Simulation summary

interstitial H in amorphous InGaZnO4 of low density (5.53 g/cm³), 168-atom sample no. 6, Fermi level at the conduction band minimum, against ½H2 by HISS (remark: a learned potential made the glass; the activation energy is too high, to judge by measurements) → formation energy of the most stable site plus percolation barrier for migration, charge +1 0.89 eV